In<sub>5</sub>GaAs<sub>3</sub>P<sub>3</sub> [#156] by DFT-r2SCAN → average electron effective mass 0.04 mₑ
NaPbH [#11] by DFT-PBEsol (remark: without LO-TO splitting) → highest-frequency Γ mode without LO–TO splitting 1175 1/cm
Nb<sub>3</sub>Ge<sub>5</sub>As [#5] by DFT-PBEsol → average DOS within approximately ±0.2 eV of the Fermi level 0.352 states/eV per atom, shear modulus (VRH average) 114.1 GPa, Young's modulus E in the Hill approximation 275.4 GPa, Hill-averaged Poisson ratio 0.206, longitudinal sound speed in the polycrystalline material 6.094 km/s, transverse acoustic velocity v<sub>T</sub> in polycrystalline form 3.706 km/s
Zr4Ru [I4/m] by optPBE-vdW → E<sub>f</sub> -0.3 eV atom⁻¹